First-principles data

Calculations on antipolar orthorhombic (Pbca) HfO2 where Mo fills 6.25% and charge-compensating vacancies fill 3.12% of the cation sites (σ = 0, single SQS configuration, Hf29Mo2O64) with r2SCAN+rVV10 yield an average effective coordination number of Mo of 5.8, a mean bond length of molybdenum atoms of 1.953 Å, an average effective coordination number of Hf of 6.8, a mean bond length of hafnium atoms of 2.128 Å, an average effective coordination number of O of 3.3 and a mean bond length of oxygen atoms of 2.109 Å.